Relaxed structures from a DFT study of a Ge dangling bond (backed by two Ge and one O) near the interface of HfO2 on Ge(001)

They can include metastable forms and reference structures, such as a clean host or a free molecule. Learned potentials proposed many of the starting structures, and made any amorphous part.

A reaction's end (Ge88H4Hf37O86, charge +1, net moment 1 μB), relaxed in r2SCAN:
215
Lattice="11.3521 0 0 0 11.3521 0 -0.0988 -0.4446 27.7928" pbc="T T T"
Ge 0.321 2.388 0.51
Ge 8.146 5.474 0.517
Ge 5.861 7.911 0.495
Ge 2.637 0.025 0.6
Ge 5.046 3.202 0.579
Ge 8.889 11.032 0.592
Ge 3.23 4.997 0.698
Ge 9.811 6.917 1.711
Ge 7.094 9.718 1.703
Ge 4.203 1.342 1.921
Ge 10.106 1.215 2.031
Ge 1.454 4.001 1.992
Ge 6.913 4.002 1.962
Ge 4.234 6.839 1.962
Ge 1.358 9.838 2.014
Ge 11.32 5.542 3.18
Ge 8.52 8.389 3.238
Ge 5.692 11.193 3.178
Ge 8.502 2.641 3.276
Ge 2.833 8.366 3.288
Ge 5.687 5.525 3.438
Ge 2.81 2.618 3.476
Ge 0.063 11.197 3.541
Ge 7.097 1.213 4.69
Ge 9.915 4.14 4.676
Ge 1.387 6.934 4.671
Ge 7.132 6.986 4.748
Ge 4.288 9.802 4.689
Ge 4.245 4.096 4.804
Ge 9.901 9.755 4.775
Ge 1.452 1.269 4.939
Ge 5.7 2.658 6.139
Ge 2.807 5.545 6.136
Ge -0.006 8.331 6.139
Ge 11.327 2.75 6.19
Ge 8.534 5.557 6.152
Ge 5.698 8.4 6.151
Ge 2.904 11.172 6.225
Ge 8.493 11.197 6.159
Ge 7.101 4.116 7.545
Ge 4.229 6.976 7.543
Ge 4.313 1.278 7.617
Ge 9.902 1.294 7.573
Ge 1.426 4.16 7.599
Ge 9.948 6.955 7.606
Ge 1.415 9.749 7.564
Ge 7.103 9.807 7.603
Ge 5.653 5.542 8.94
Ge 5.715 -0.135 9.036
Ge 2.868 2.728 8.989
Ge 8.522 2.744 8.996
Ge 0.019 5.561 9.025
Ge 2.815 8.36 9.005
Ge 8.547 8.416 9.016
Ge -0.004 11.203 8.951
Ge 1.417 1.282 10.334
Ge 7.077 6.972 10.336
Ge 7.128 1.324 10.421
Ge 9.98 4.131 10.427
Ge 4.255 4.175 10.443
Ge 4.239 9.796 10.384
Ge 1.383 6.995 10.479
Ge 9.968 9.84 10.482
Ge 8.554 5.636 11.745
Ge 2.821 -0.107 11.756
Ge 0.048 2.652 11.812
Ge 5.703 2.734 11.824
Ge 5.64 8.35 11.762
Ge 8.596 -0.004 11.875
Ge 2.763 5.546 11.88
Ge 0.021 8.433 11.97
Ge 7.311 4.063 13.136
Ge 7.063 9.887 13.059
Ge 4.18 1.352 13.172
Ge 4.204 6.957 13.249
Ge 1.34 4.118 13.297
Ge 9.913 6.973 13.35
Ge 1.498 9.903 13.333
Ge 10.059 1.323 13.413
Ge 5.93 5.628 14.285
Ge 5.525 -0.194 14.429
Ge 10.84 5.075 14.545
Ge 8.215 8.356 14.533
Ge 9.149 3.269 14.619
Ge 3.189 8.723 14.643
Ge 2.638 2.539 14.684
O 6.777 7.226 14.679
Ge 0.287 0.075 14.882
O 4.366 10.018 15.23
O 1.49 1.338 15.518
H 6.33 0.457 15.568
O 5.885 5.196 16.003
H 11.287 5.332 15.972
O 3.483 2.87 16.165
O 2.562 8.485 16.245
O 7.997 8.825 16.239
O 8.748 3.011 16.343
O 10.889 10.807 16.315
O 3.002 5.675 16.405
O 8.46 5.959 16.648
Hf 6.559 7.134 16.827
O -0.036 7.943 17.025
O 4.963 8.121 17.154
O 4.311 0.575 17.337
Hf 7.475 4.204 17.425
Hf 1.791 6.933 17.446
O 8.045 0.526 17.459
O 5.749 3.064 17.519
Hf 3.944 4.428 17.593
Hf 4.002 9.851 17.552
O 2.063 10.689 17.555
Hf 2.404 1.36 17.706
O 0.216 5.678 17.926
Hf 6.187 1.143 17.975
Hf 0.224 9.75 18.023
Hf 8.141 9.854 18.131
O 2.163 3.375 18.157
Hf 9.787 6.765 18.18
O 6.09 10.315 18.218
O 5.769 5.665 18.342
Hf 9.705 1.593 18.454
O 7.588 7.727 18.501
O 0.482 1.253 18.57
O 9.846 10.938 18.772
O 8.274 5.266 18.934
O 2.733 5.712 18.947
O 1.828 8.37 18.894
O 9.833 8.662 18.88
O 8.003 2.716 18.963
O 10.43 3.5 18.97
Hf 0.855 4.332 19.326
O 3.942 9.922 19.565
O 2.869 1.181 19.76
O 5.728 1.014 19.876
O 4.217 3.813 19.923
Hf 6.728 6.47 19.896
O 7.764 10.25 20.119
O 0.526 10.263 20.065
O 10.193 6.147 20.164
Hf 9.013 4.034 20.436
O 5.944 8.207 20.479
Hf 0.982 0.929 20.644
O 10.061 1.378 20.584
Hf 5.754 10.291 20.571
Hf 2.404 9.154 20.722
Hf 4.405 2.126 20.926
O 1.234 2.945 20.859
Hf 3.348 5.474 20.897
Hf 9.632 10.414 20.879
O 1.178 5.507 21.092
O 7.803 5.462 21.28
O 3.322 7.415 21.314
O 5.322 5.825 21.466
O 9.519 8.596 21.847
O 10.4 3.915 21.905
Hf 10.907 6.801 21.912
O 8.013 3.046 22.038
O 4.171 9.627 22.015
O 2.008 10.893 21.965
O 0.889 8.33 22.094
O 5.415 0.42 22.244
O 10.886 -0.128 22.355
O 8.357 0.214 22.375
Hf 5.135 7.829 22.359
O 3.177 1.818 22.494
O 5.281 3.218 22.582
O 2.957 4.511 22.637
Hf 9.642 1.847 22.707
Hf 0.934 3.943 22.675
Hf 6.755 4.547 22.721
O 6.716 9.323 22.652
Hf 3.638 -0.057 23.279
O 9.407 6.451 23.271
O 6.735 6.8 23.309
O 0.355 2.069 23.376
Hf 0.639 9.888 23.397
Hf 8.322 8.255 23.549
Hf 6.819 -0.107 23.721
O 0.417 5.73 23.657
Hf 3.782 3.301 24.032
O 2.482 9.868 24.242
O 4.616 7.568 24.303
O 10.386 8.99 24.356
O 9.552 3.466 24.458
O 9.543 0.97 24.619
O 7.354 4.74 24.64
O 5.004 10.508 24.636
O 1.778 3.762 24.758
O 8.015 9.932 24.794
O 3.045 1.453 24.928
O 7.004 1.609 24.873
O 4.794 4.783 24.934
Hf 9.264 5.461 24.99
O 0.388 -0.211 25.131
Hf 1.07 1.713 25.231
Hf 6.053 6.375 25.258
O 8.093 7.108 25.43
Hf 1.38 5.851 25.483
Hf 3.744 8.967 25.526
Hf 9.797 10.528 25.517
O 2.247 7.531 25.59
Hf 8.591 2.305 25.78
O 10.826 6.374 26.268
O 11.007 2.368 26.677
O 5.224 7.837 26.662
O 8.694 4.185 26.897
O 8.712 0.373 27.004
H 5.415 2.353 26.965
O 2.245 5.08 27.093
O 3.335 9.966 27.211
O 9.84 9.351 27.353
H 0.82 8.192 27.502
O 1.52 0.87 27.58
O 6.71 6.048 27.58
Ge 10.731 7.678 27.593

A reaction's end (Ge88H4Hf37O86, charge +1, net moment 1 μB), relaxed in r2SCAN:
215
Lattice="11.3521 0 0 0 11.3521 0 -0.0988 -0.4446 27.7928" pbc="T T T"
Ge 11.074 8.845 0.392
Ge 0.412 2.487 0.474
Ge 8.193 5.539 0.517
Ge 5.887 7.972 0.49
Ge 8.742 0.034 0.648
Ge 2.711 0.066 0.593
Ge 5.154 3.253 0.658
Ge 3.346 5.028 0.66
Ge 9.851 7.061 1.644
Ge 7.095 9.822 1.702
Ge 4.235 1.397 1.935
Ge 4.236 6.919 1.948
Ge 1.314 9.923 1.931
Ge 10.109 1.434 2.033
Ge 1.502 4.116 1.95
Ge 6.969 4.124 2.039
Ge 11.312 5.635 3.138
Ge 2.784 8.435 3.244
Ge 8.505 8.439 3.223
Ge 5.686 11.238 3.2
Ge 8.525 2.769 3.348
Ge 2.81 2.696 3.449
Ge 5.666 5.619 3.462
Ge 0.02 11.283 3.477
Ge 7.101 1.276 4.685
Ge 9.935 4.253 4.699
Ge 1.376 6.994 4.651
Ge 9.887 9.821 4.738
Ge 4.245 9.857 4.668
Ge 4.238 4.154 4.8
Ge 7.112 7.075 4.756
Ge 1.426 1.33 4.885
Ge 5.696 2.714 6.134
Ge 2.789 5.6 6.128
Ge -0.019 8.398 6.117
Ge 5.654 8.466 6.147
Ge 11.323 2.807 6.178
Ge 8.522 5.643 6.161
Ge 2.873 11.238 6.202
Ge 8.487 11.251 6.152
Ge 7.095 4.171 7.534
Ge 4.211 7.021 7.535
Ge 1.401 9.804 7.546
Ge 4.295 1.329 7.594
Ge 9.895 1.345 7.556
Ge 1.411 4.209 7.589
Ge 9.939 7.027 7.599
Ge 7.082 9.862 7.584
Ge 5.636 5.583 8.942
Ge -0.022 -0.107 8.951
Ge 5.694 -0.085 9.028
Ge 2.851 2.77 8.984
Ge 8.509 2.785 8.996
Ge -0.003 5.607 9.024
Ge 2.792 8.401 9.002
Ge 8.524 8.47 9.013
Ge 1.403 1.318 10.322
Ge 7.069 7.008 10.323
Ge 7.117 1.355 10.411
Ge 4.238 4.204 10.433
Ge 9.964 4.166 10.421
Ge 4.229 9.827 10.365
Ge 1.367 7.028 10.472
Ge 9.951 9.876 10.476
Ge 2.798 -0.087 11.759
Ge 0.034 2.678 11.824
Ge 5.678 2.753 11.823
Ge 8.527 5.664 11.759
Ge 5.629 8.382 11.764
Ge 8.577 0.018 11.887
Ge 2.742 5.566 11.884
Ge -0.001 8.459 11.978
Ge 7.277 4.08 13.122
Ge 7.046 9.907 13.07
Ge 4.159 1.362 13.163
Ge 4.191 6.98 13.226
Ge 1.32 4.141 13.308
Ge 1.472 9.927 13.332
Ge 10.04 1.345 13.411
Ge 9.897 6.994 13.355
Ge 5.891 5.632 14.308
Ge 5.505 -0.175 14.446
Ge 9.111 3.294 14.616
Ge 10.816 5.097 14.565
Ge 8.184 8.356 14.551
Ge 3.182 8.735 14.643
Ge 2.622 2.544 14.691
O 6.772 7.202 14.694
Ge 0.268 0.086 14.928
O 4.374 10.005 15.225
O 1.484 1.34 15.528
H 6.321 0.479 15.572
O 5.837 5.181 16.012
H 11.267 5.341 15.994
O 3.564 2.866 16.095
O 2.569 8.456 16.228
O 8.685 2.995 16.303
O 7.983 8.802 16.252
O 10.874 10.789 16.342
O 2.991 5.636 16.353
O 8.453 5.915 16.667
Hf 6.563 7.099 16.862
O -0.002 7.904 17.018
O 4.944 8.064 17.162
O 4.308 0.536 17.34
Hf 1.813 6.894 17.433
O 8.07 0.485 17.496
O 5.762 3.015 17.51
Hf 7.473 4.161 17.479
Hf 3.968 4.397 17.545
O 2.064 10.635 17.535
Hf 4.01 9.803 17.577
Hf 2.405 1.291 17.758
O 0.239 5.63 17.911
Hf 6.195 1.092 17.975
O 2.182 3.321 18.086
Hf 0.233 9.698 18.058
Hf 9.809 6.702 18.192
Hf 8.152 9.809 18.163
O 6.087 10.27 18.185
O 5.814 5.614 18.357
Hf 9.717 1.536 18.527
O 7.577 7.698 18.524
O 0.477 1.194 18.586
O 9.837 8.604 18.831
O 2.784 5.664 18.89
O 1.851 8.321 18.899
O 9.841 10.881 18.864
O 8.012 2.697 18.975
O 10.436 3.468 18.966
O 8.295 5.244 18.97
Hf 0.887 4.256 19.286
O 3.94 9.877 19.585
O 2.864 1.108 19.768
O 5.736 0.955 19.87
O 4.228 3.747 19.862
Hf 6.756 6.428 19.938
O 0.586 10.212 20.067
O 7.726 10.169 20.133
O 10.216 6.125 20.171
Hf 9.05 4.022 20.471
O 5.94 8.151 20.514
O 10.06 1.374 20.616
Hf 5.728 10.23 20.599
Hf 0.971 0.85 20.694
O 1.241 2.872 20.819
Hf 3.388 5.425 20.849
Hf 2.403 9.094 20.763
Hf 4.418 2.081 20.904
O 1.233 5.44 21.006
Hf 9.553 10.389 20.975
O 7.834 5.433 21.34
O 3.332 7.349 21.333
O 5.352 5.77 21.476
O 10.444 3.934 21.915
Hf 10.97 6.739 21.932
O 9.526 8.569 21.902
O 2.008 10.837 22.004
O 8.05 3.011 22.053
O 0.887 8.316 22.137
O 4.162 9.542 22.051
O 5.42 0.319 22.23
O 10.896 -0.144 22.366
O 8.356 0.138 22.357
Hf 5.148 7.752 22.408
O 3.202 1.748 22.48
O 5.334 3.139 22.498
O 3.036 4.393 22.538
Hf 1.009 3.893 22.622
Hf 9.656 1.841 22.743
O 6.737 9.217 22.717
Hf 6.763 4.491 22.771
Hf 3.641 -0.123 23.307
O 0.351 2.043 23.37
O 9.532 6.437 23.355
O 6.762 6.694 23.38
O 0.639 5.727 23.522
Hf 0.596 9.869 23.46
Hf 8.373 8.199 23.644
Hf 6.8 -0.187 23.744
Hf 3.853 3.203 23.978
O 4.589 7.481 24.335
O 2.431 9.871 24.316
O 9.556 3.4 24.422
O 10.322 9.055 24.439
O 9.268 0.976 24.61
O 5 10.424 24.627
O 6.702 1.63 24.741
O 1.861 3.689 24.661
O 7.388 4.531 24.731
O 4.889 4.722 24.78
O 3.103 1.394 24.923
O 7.963 9.879 24.892
O 0.281 -0.14 25.133
Hf 9.378 5.382 25.062
Hf 1.127 1.722 25.225
Hf 6.08 6.302 25.294
Hf 1.45 5.734 25.437
O 8.127 6.993 25.469
Hf 8.242 2.453 25.623
Hf 3.679 8.874 25.561
Hf 9.706 10.631 25.583
O 2.177 7.53 25.7
O 11.004 5.739 26.167
O 11.186 2.473 26.645
O 5.242 7.816 26.648
O 2.61 4.946 26.902
H 0.295 8.058 26.865
O 8.493 0.597 26.983
H 5.531 2.412 27.04
O 8.636 4.116 26.953
O 3.401 9.946 27.25
O 1.571 0.886 27.583
O 6.699 6.058 27.615
O 9.851 9.783 27.581

A reaction's end (Ge88H4Hf37O86, charge +1, net moment 1 μB), relaxed in r2SCAN:
215
Lattice="11.3521 0 0 0 11.3521 0 -0.0988 -0.4446 27.7928" pbc="T T T"
Ge 2.953 0.317 0.432
Ge 0.41 2.503 0.476
Ge 8.256 5.586 0.534
Ge 5.896 7.97 0.499
Ge 8.744 0.037 0.595
Ge 5.204 3.322 0.656
Ge 3.345 5.045 0.675
H 1.977 10.801 1.465
Ge 9.958 7.123 1.61
Ge 7.123 9.813 1.689
Ge 10.128 1.375 2.021
Ge 4.346 1.486 1.998
Ge 1.504 4.117 1.962
Ge 7.029 4.146 2.036
Ge 4.258 6.911 1.971
Ge 1.022 9.523 1.967
Ge 11.287 5.616 3.143
Ge 8.523 8.402 3.203
Ge 5.708 11.194 3.208
Ge 8.548 2.736 3.337
Ge 2.785 8.386 3.28
Ge 2.79 2.684 3.463
Ge 5.684 5.592 3.472
Ge -0.006 11.185 3.473
Ge 7.111 1.256 4.685
Ge 9.946 4.215 4.705
Ge 1.373 6.937 4.675
Ge 4.237 9.831 4.676
Ge 4.241 4.133 4.807
Ge 7.124 7.06 4.756
Ge 9.847 9.783 4.766
Ge 1.416 1.258 4.861
Ge 5.698 2.687 6.136
Ge 11.326 8.364 6.122
Ge -0.022 2.757 6.169
Ge 2.788 5.561 6.152
Ge 8.525 5.614 6.159
Ge 5.658 8.44 6.15
Ge 2.872 11.209 6.21
Ge 8.47 11.225 6.175
Ge 7.096 4.149 7.535
Ge 4.211 6.998 7.54
Ge 1.394 9.774 7.548
Ge 4.295 1.303 7.597
Ge 9.897 1.316 7.562
Ge 1.409 4.161 7.596
Ge 9.937 6.995 7.606
Ge 7.07 9.833 7.601
Ge 5.637 5.56 8.946
Ge -0.023 -0.137 8.958
Ge 5.687 -0.109 9.04
Ge 2.853 2.74 8.995
Ge 8.51 2.762 8.996
Ge -0.004 5.573 9.025
Ge 2.788 8.377 9.005
Ge 8.523 8.442 9.021
Ge 1.4 1.292 10.329
Ge 7.067 6.983 10.33
Ge 7.117 1.335 10.413
Ge 9.96 4.142 10.426
Ge 4.238 4.183 10.438
Ge 4.22 9.806 10.373
Ge 1.363 7.002 10.473
Ge 9.95 9.85 10.482
Ge 2.794 -0.108 11.769
Ge 0.031 2.657 11.828
Ge 5.681 2.735 11.828
Ge 8.526 5.641 11.766
Ge 5.625 8.361 11.767
Ge 8.577 -0.001 11.887
Ge 2.742 5.547 11.887
Ge -0.002 8.435 11.981
Ge 7.275 4.061 13.136
Ge 7.044 9.891 13.065
Ge 4.159 1.346 13.165
Ge 4.186 6.964 13.231
Ge 1.317 4.125 13.307
Ge 1.467 9.907 13.338
Ge 10.034 1.328 13.416
Ge 9.895 6.975 13.359
Ge 5.888 5.621 14.311
Ge 5.508 -0.19 14.445
Ge 8.182 8.345 14.549
Ge 9.113 3.278 14.626
Ge 10.817 5.08 14.568
Ge 3.182 8.724 14.645
Ge 2.621 2.533 14.69
O 6.765 7.196 14.694
Ge 0.264 0.075 14.927
O 4.376 9.994 15.228
O 1.48 1.331 15.525
H 6.324 0.465 15.571
O 5.833 5.18 16.017
H 11.266 5.328 15.998
O 3.549 2.858 16.105
O 2.566 8.459 16.233
O 7.974 8.803 16.247
O 8.698 2.991 16.322
O 10.867 10.789 16.345
O 2.988 5.638 16.357
O 8.448 5.918 16.664
Hf 6.555 7.102 16.86
O -0.003 7.908 17.018
O 4.934 8.06 17.174
O 4.3 0.536 17.336
Hf 1.811 6.9 17.435
O 8.061 0.493 17.493
O 5.759 3.018 17.509
Hf 7.471 4.165 17.479
Hf 3.963 4.399 17.549
O 2.058 10.641 17.538
Hf 4.002 9.804 17.579
Hf 2.4 1.299 17.75
O 0.236 5.638 17.912
Hf 6.184 1.093 17.968
O 2.177 3.328 18.092
Hf 0.228 9.705 18.057
Hf 9.806 6.711 18.187
Hf 8.148 9.817 18.155
O 6.08 10.272 18.179
O 5.811 5.615 18.359
Hf 9.71 1.55 18.515
O 7.573 7.704 18.519
O 0.471 1.204 18.582
O 9.83 8.614 18.821
O 2.779 5.671 18.894
O 1.848 8.328 18.902
O 9.833 10.895 18.862
O 8.011 2.709 18.98
O 10.435 3.479 18.965
O 8.294 5.254 18.967
Hf 0.885 4.268 19.29
O 3.935 9.887 19.588
O 2.859 1.119 19.766
O 5.731 0.962 19.866
O 4.224 3.756 19.863
Hf 6.753 6.438 19.933
O 0.579 10.222 20.067
O 7.72 10.172 20.125
O 10.215 6.14 20.17
Hf 9.048 4.035 20.466
O 5.93 8.159 20.506
O 10.057 1.389 20.61
Hf 5.726 10.24 20.599
Hf 0.963 0.863 20.684
O 1.241 2.884 20.823
Hf 2.397 9.106 20.764
Hf 4.412 2.088 20.902
Hf 3.386 5.434 20.852
O 1.23 5.452 21.012
Hf 9.543 10.41 20.969
O 7.833 5.45 21.337
O 3.327 7.359 21.334
O 5.351 5.782 21.475
O 10.441 3.945 21.913
Hf 10.964 6.754 21.933
O 9.52 8.587 21.899
O 1.999 10.852 22.006
O 8.045 3.029 22.052
O 0.881 8.331 22.142
O 4.151 9.552 22.054
O 5.409 0.334 22.225
O 8.342 0.158 22.337
O 10.885 -0.123 22.366
Hf 5.147 7.766 22.4
O 3.202 1.762 22.487
O 5.331 3.158 22.492
O 3.036 4.408 22.546
Hf 1.008 3.91 22.625
Hf 9.656 1.867 22.733
O 6.726 9.238 22.7
Hf 6.759 4.51 22.763
Hf 3.634 -0.112 23.307
O 0.343 2.067 23.373
O 9.526 6.455 23.354
O 6.758 6.711 23.381
O 0.631 5.74 23.532
Hf 0.588 9.891 23.458
Hf 8.363 8.217 23.634
Hf 6.799 -0.151 23.733
Hf 3.86 3.212 23.981
O 4.589 7.487 24.331
O 2.422 9.882 24.325
O 9.556 3.428 24.428
O 10.31 9.08 24.435
O 9.208 1.013 24.582
O 4.996 10.434 24.622
O 6.655 1.665 24.732
O 1.865 3.706 24.668
O 7.383 4.547 24.728
O 4.885 4.735 24.794
O 3.102 1.403 24.932
O 7.942 9.898 24.872
O 0.262 -0.103 25.116
Hf 9.379 5.398 25.065
Hf 1.124 1.75 25.226
Hf 6.085 6.311 25.301
Hf 1.456 5.751 25.443
O 8.125 7.011 25.467
Hf 3.689 8.872 25.54
Hf 8.206 2.492 25.614
Hf 9.679 10.674 25.554
O 2.184 7.542 25.717
O 11.006 5.789 26.175
O 11.17 2.481 26.65
O 5.226 7.804 26.659
O 8.638 4.154 26.944
O 2.586 4.955 26.922
O 8.456 0.659 26.968
H 5.54 2.409 27.046
O 3.437 9.971 27.24
O 1.62 0.956 27.513
O 9.814 9.815 27.491
O 6.723 6.071 27.63
Ge 11.03 8.252 27.627
